Computed values

## Ag₂MnP₂S₆ [C2/c, #15]
r2SCAN+rVV10 results
elastic shear modulus: 17.9 GPa
E-modulus: 47.0 GPa
transverse contraction ratio: 0.32
density ρ: 3.85 g/cm3
bulk modulus under hydrostatic loading: 35.3 GPa
universal anisotropy index A^U: 3.7

## ordered W₀.₇₅Mo₀.₂₅SeS [P3m1, #156]
r2SCAN+rVV10 results
elastic shear modulus: 40.1 GPa
E-modulus: 97.1 GPa
transverse contraction ratio: 0.21
density ρ: 7.81 g/cm3
bulk modulus under hydrostatic loading: 40.4 GPa
universal anisotropy index A^U: 5.1